First-principles data

GeSb2Te4 [R3m] | optB88-vdW (remark: doubtful: it includes the strain energy of another functional's geometry) | structural energy difference relative to the R-3m form: -109.8 meV/atom
4H-carborundum [P6_3mc], ε_biax = -1% in the (11-20) plane | PBE | harmonic average of the effective mass of holes over crystal directions: 0.628 mₑ | strain energy per atom: 3.646 meV/atom | half-trace of the in-plane stress tensor (compression negative): -5.469 GPa; vs expt.: unstrained SiC (4H, P63mc): hole mass = 1 m_e (density-of-states)
Pb2HfSnO6 [P4/mmm] | MACE-MPA-0 (machine-learned potential) | V/N: 14.1 A^3/atom
RbAgCl2 [P4/mmm] | PBEsol | average electron effective mass: 0.32 mₑ
ordered Al0.2Ga0.8As [I-4] | revTPSS | average electron effective mass: 0.06 mₑ
ordered W0.75Mo0.25Si2 [C2/m] | PBEsol | V/N: 13.4 A^3/atom
BaFe2Se3 [Cmcm] | LDA | density of states within about 0.4 eV of the Fermi energy: 0.677 states/eV per atom
Mo3ReS4Te4 [Pm], at a pressure of 2 GPa | r2SCAN+D3(BJ) | density of states within about 0.4 eV of the Fermi energy: 0.310 states/eV per atom
CuZnPb2O6 [R3] | PBE (remark: doubtful) | magnetic moment per atom: 0.11 μB per atom
h-boron nitride [P6_3/mmc], ε_biax = +2.4% in the (0001) plane | rVV10 | perpendicular strain ε_⊥ along the (0001) normal: 0.395 %
In5SbSe2Te7 [P3m1] | r2SCAN+rVV10 | V/N: 30.2 A^3/atom
ScInAl2N4 [P3m1], at 4.5 GPa | PBE | theoretical electronic band gap: 1.67 eV
MgCdPI [P3m1], -0.5% biaxial strain in the (0001) plane | PBEsol+D3(BJ) | V/N: 28.2 A^3/atom
CaMg14Ta [P-6m2] | PBEsol | V/N: 22.6 A^3/atom
Mg4Zn3O7 [R-3m] | r²SCAN | V/N: 9.5 A^3/atom
RuIrCu6Al8 [Cmmm], +1% uniaxial strain parallel to [100] | PBE | density of states within about 0.4 eV of the Fermi energy: 0.304 states/eV per atom | strain energy per atom: 0.441 meV/atom | σ (uniaxial, tension positive): 0.834 GPa
RhCoCuNi [C2] | AM05 (remark: doubtful: it includes the strain energy of another functional's geometry) | heat of formation: 0.15 eV atom⁻¹
Li2TaOsO6 [R3] | PBE | DOS at E_F: 0.475 states/eV per atom | spin polarization P close to the Fermi level: 52.48 % | largest atomic spin magnetic moment: 1.323 μB
D022 TaAl3 [I4/mmm] | PBEsol | in-plane ρ_0 × λ (⊥ c): 56.13 10⁻¹⁶ Ω m² | out-of-plane (c-axis) ρλ product: 40.67 10⁻¹⁶ Ω m²
zinc-blende Si0.5Ge0.5 | HSE06@PBE | theoretical minimum direct energy gap: 2.469 eV
ordered Cd0.5Zn0.5S [P3m1], ε_biax = +1% in the (10-10) plane | PBEsol | average electron effective mass: 0.14 mₑ
NaYPb2O6 [P4/mmm] | LDA (remark: doubtful: it includes the strain energy of another functional's geometry) | heat of formation: -1.68 eV atom⁻¹
SnPb2S3 [Immm], ε_biax = +4.5% in the (001) plane | PET-MAD-S 1.6 (machine-learned potential) | V/N: 27.5 A^3/atom
La4Bi2O3 [P-6m2] | r2SCAN+D4 (remark: doubtful) | density of states within about 0.2 eV of the Fermi energy: 0.064 states/eV per atom
Ta2TiSi6 [C222] | PBEsol | theoretical electronic band gap: 0.00 eV
Ba2BiVO6 [I4/m] | PBE (remark: doubtful) | average electron effective mass: 2.14 mₑ
Ta3Nb3CN5 [P4mm] | rev-vdW-DF2 | density of states within about 0.4 eV of the Fermi energy: 0.414 states/eV per atom
ordered In0.875Ga0.125As [Pm] | PET-MAD-S 1.6 (machine-learned potential) | heat of formation: -0.38 eV atom⁻¹
YGa2AlN4 [Pm], -0.8% uniaxial strain parallel to [100] | HSE06@PBE | theoretical minimum direct energy gap: 2.983 eV
Fe3GaBi [R-3m], -0.8% biaxial strain in the (0001) plane | PBE | V/N: 15.3 A^3/atom
ordered InP0.25Sb0.75 [P-4m2] | PBEsol | ρ_calc: 5.515 g/cm^3 | mean nearest-neighbour (NN) spacing: 2.735 Å | unit cell dimension a: 4.499 Å | cell length c: 12.72 Å | ⟨d_NN⟩ (P site, 4-fold coordination): 2.625 Å
berlinite (aluminium orthophosphate) [P3_221] | rSCAN | heat of formation: -2.94 eV atom⁻¹; vs expt.: formation enthalpy = -1734 kJ/mol (hexagonal, 298.15 K)